YScAlN3 (space group P21), on the lattice of YGaAlN3
functional: GGA-PBE
theoretical band gap: 2.56 eV

Nb₂PAsS₆ (space group #8)
functional: PBE+D3(BJ)
average nearest-neighbor distance at the 6-coordinate Nb site: 2.528 angstrom

YPbPS (space group #123)
functional: MACE-MPA-0 (machine-learned potential)
stiffness matrix element C44: 23.41 GPa
Voigt-Reuss-Hill Poisson ratio ν_VRH: 0.283
aggregate compressional wave velocity V_P: 4.351 km/s
transverse acoustic velocity v_T in polycrystalline form: 2.392 km/s
Debye characteristic temperature from elastic data: 272.1 K

Mg3NiO4 (space group Pm-3m)
functional: LDA
remark: not the ground state; doubtful
largest on-site spin moment: 0.147 μ_B

TaSnS2 (space group P63/mmc)
functional: r²SCAN
lattice parameter a: 3.327 angstrom
lattice parameter c: 17.52 angstrom
ρ_calc: 7.196 g/cm3
mean nearest-neighbour distance: 2.559 angstrom
min. S–1NN distance: 2.471 angstrom
longest S–X distance (X = first-shell neighbor): 2.471 angstrom
lab value: a = 3.28 Å (powder, X-ray diffraction), density 7.31 g/cm³ (density from cell, neutron powder diffraction)

YGa₂InN₄ (space group #119)
functional: MACE-MPA-0 (machine-learned potential)
remark: without LO-TO splitting
highest phonon wavenumber at q = 0 (without LO–TO splitting): 584 1/cm

Cu2PBr (space group P-6m2), at 4 GPa
functional: optB88-vdW
density of states within about 0.4 eV of the Fermi energy: 0.345 states/eV per atom

MgInAlO₄ (space group #160), uniaxially strained by +1% along [11̄00]
functional: GGA-PBE
average volume per atom: 11.6 Å3/atom